1. In1 N1 [P63mc], extrinsic stacking fault (ESF) on (0001): LDA on r2SCAN geometries (remark: not checked against measurements) fault energy 103 mJ/m²
2. Cd1 S1 [P63mc], I2-type BSF on (0001), in-plane biaxial strain of +2% (positive = tensile): HSE06 on r2SCAN geometries (remark: not checked against measurements) fault energy 18.3 mJ/m²
3. Nb [Im-3m], coherent twin boundary on (112), after sliding sideways from the ideal structure, under 3% compressive strain along the plane's normal, counting the work against that constant stress: RPBE on r2SCAN geometries (remark: not checked against measurements) fault energy 253 mJ/m²
4. O1 Zn1 [P63mc], I2-type BSF on (0001), in-plane biaxial strain of +2% (positive = tensile): r2SCAN (remark: not checked against measurements) fault energy 102 mJ/m²
5. Al1 Sb1 [F-43m], (111) lamella of four hexagonal-stacked layers, both interfaces combined: PBEsol on r2SCAN geometries (remark: not checked against measurements) fault energy 47.5 mJ/m²
6. Ru [Fm-3m], coherent twin interface on the (111) plane, in-plane biaxial strain of +2% (positive = tensile): RPBE on r2SCAN geometries (remark: not checked against measurements) fault energy -292 mJ/m²
7. Ge [Fd-3m], (111) ISF, electron concentration 2×10²⁰ cm⁻³: r2SCAN (remark: not checked against measurements) fault energy 76.7 mJ/m²
8. Rh [Fm-3m], (111) ISF, in-plane biaxial strain of +2% (positive = tensile): LDA on r2SCAN geometries (remark: not checked against measurements) fault energy 188 mJ/m²
9. Cd [P63/mmc], coherent twin boundary on (10-12), after sliding sideways from the ideal structure: r2SCAN (remark: not checked against measurements) fault energy 83.2 mJ/m²
10. Ir [Fm-3m], extrinsic stacking fault (ESF) on (111): LDA on r2SCAN geometries (remark: not checked against measurements) fault energy 375 mJ/m²
11. Zn [P63/mmc], I2-type BSF on (0001): RPBE on r2SCAN geometries (remark: not checked against measurements) fault energy 87.7 mJ/m²
12. ISF on (111) in a chemically disordered fcc Cu0.25Pd0.75 alloy, without solute segregation: PBEsol on r2SCAN geometries (remark: the same calculation in r2SCAN missed its lab check) fault energy 132 mJ/m²
13. C [Fd-3m], (111) lamella of four hexagonal-stacked layers, both interfaces combined: HSE06 on r2SCAN geometries (remark: not checked against measurements) fault energy 671 mJ/m²
14. As1 In1 [F-43m], (110) antiphase boundary, laterally displaced from the ideal structure: r2SCAN (remark: not checked against measurements) fault energy 440 mJ/m²
15. S1 Zn1 [P63mc], I3 stacking fault, also called T2, on the (0001) plane: HSE06 on r2SCAN geometries (remark: not checked against measurements) fault energy -7.1 mJ/m²
16. V [Im-3m], coherent twin interface on the (112) plane, after in-plane rigid-body translation from the ideal structure, 3% compressive strain normal to the plane, including work against the constant stress: r2SCAN (remark: not checked against measurements; a lower, probably false magnetic state was set aside) fault energy 230 mJ/m²
17. C1 Si1 [F-43m], (111) ISF, 10×10²⁰ h⁺/cm³ in the valence band: PBEsol on r2SCAN geometries (remark: not checked against measurements) fault energy -10.1 mJ/m²
18. Ga1 Sb1 [F-43m], coherent twin interface on the (111) plane, rotation twin, hole density of 10×10²⁰ /cm³ in the valence band: PBEsol on r2SCAN geometries (remark: not checked against measurements) fault energy 20.6 mJ/m²
19. Ti [P63/mmc], I1-type BSF on (0001): LDA on r2SCAN geometries (remark: not checked against measurements) fault energy 194 mJ/m²
20. Cu3 Pt1 [Pm-3m], extrinsic superlattice stacking fault on (111), 1/3[-1-12] shear on each of two adjacent planes: LDA on r2SCAN geometries (remark: the same calculation in r2SCAN missed its lab check) fault energy 91.9 mJ/m²
21. Si [Fd-3m], (111) ISF, electron concentration 10×10²⁰ cm⁻³: PBEsol on r2SCAN geometries (remark: not checked against measurements) fault energy 44.6 mJ/m²
22. InP [F-43m], inclusion of four hexagonally stacked layers on (111), both faces together: PBEsol on r2SCAN geometries (remark: not checked against measurements) fault energy 41.1 mJ/m²
23. I2 stacking fault on (0001) in a random wurtzite Ga0.25Al0.75N alloy, without solute segregation: HSE06 on r2SCAN geometries (remark: the same calculation in r2SCAN missed its lab check) fault energy 161 mJ/m²
24. Zr [P63/mmc], I1-type BSF on (0001): r2SCAN (remark: not checked against measurements) fault energy 175 mJ/m², fault energy before relaxation 177 mJ/m²
25. Ni3 Si1 [Pm-3m], (111) antiphase boundary, 1/2[1-10] translation across the fault plane: r2SCAN (remark: this method missed its lab check) fault energy 543 mJ/m²
26. Al [Fm-3m], intrinsic stacking fault on (111), under 2% compressive biaxial strain in the plane: LDA on r2SCAN geometries (remark: not checked against measurements) fault energy 133 mJ/m²
27. Te1 Zn1 [F-43m], coherent twin interface on the (111) plane, rotational twin, 3% compressive strain normal to the plane, including the work against the corresponding constant stress: r2SCAN (remark: not checked against measurements) fault energy 16.7 mJ/m²
28. TiAl [P4/mmm], superlattice intrinsic stacking fault on (111), with a shift of 1/6[11-2], under 2% tensile biaxial strain in the plane: LDA on r2SCAN geometries (remark: the same calculation in r2SCAN missed its lab check) fault energy 136 mJ/m²
29. As1 B1 [F-43m], coherent twin interface on the (111) plane, twinned by rotation, polarity preserved: r2SCAN (remark: not checked against measurements) fault energy 15.9 mJ/m², fault energy before relaxation 20.8 mJ/m²
30. the intrinsic stacking fault on (111) in a random fcc Ir0.75Rh0.25 alloy, without segregation: PBEsol on r2SCAN geometries (remark: the same calculation in r2SCAN missed its lab check) fault energy 348 mJ/m²
31. As1 Ga1 [F-43m], (110) antiphase boundary, laterally displaced from the ideal structure: LDA on r2SCAN geometries (remark: not checked against measurements) fault energy 432 mJ/m²
32. Os [P63/mmc], I1-type BSF on (0001): PBEsol on r2SCAN geometries (remark: not checked against measurements) fault energy 410 mJ/m²